First-principles data

Ba2CdBeTe4 (I-42m)
functional: r2SCAN+rVV10
net magnetization: 0.00 Bohr magnetons per atom

ZnBe2N2 (P2/m)
functional: DFT (r2SCAN)
net magnetization: 0.00 Bohr magnetons per atom

K2TeI6 (P4/mnc)
functional: r2SCAN+rVV10
net magnetization: 0.00 Bohr magnetons per atom

Ga(SO4)F (P1)
functional: r2SCAN+rVV10
net magnetization: 0.00 Bohr magnetons per atom

KMnBiTe (Cmmm)
functional: DFT (PBE)
net magnetization: 0.00 Bohr magnetons per atom

SrLaTiO4 (Cmcm)
functional: DFT (r2SCAN)
net magnetization: 0.00 Bohr magnetons per atom

W7Ir11Zn2 (Pmm2)
functional: DFT (PBE)
net magnetization: 0.00 Bohr magnetons per atom

BaNi2S3 (Cmcm)
functional: DFT (r2SCAN)
remark: the magnetic order is undecided
net magnetization: 0.00 Bohr magnetons per atom

CoNiAlSi (P2_1)
functional: DFT (r2SCAN)
net magnetization: 0.00 Bohr magnetons per atom

KTaB2O6 (Cm)
functional: DFT (r2SCAN)
net magnetization: 0.00 Bohr magnetons per atom

NaCuNb2S4 (R3m)
functional: DFT (r2SCAN)
net magnetization: 0.00 Bohr magnetons per atom

Au2V2F15 (P-1)
functional: r2SCAN+U
remark: the magnetic order is undecided
net magnetization: 0.00 Bohr magnetons per atom

Li2NiN (P6/mmm)
functional: DFT (r2SCAN)
net magnetization: 0.00 Bohr magnetons per atom

ThNi4Hg (F-43m)
functional: DFT (r2SCAN)
net magnetization: 0.00 Bohr magnetons per atom

PbSbO2I (P4/mmm)
functional: DFT (r2SCAN)
net magnetization: 0.00 Bohr magnetons per atom

Lu3BiN (Pm-3m)
functional: DFT (PBE)
net magnetization: 0.00 Bohr magnetons per atom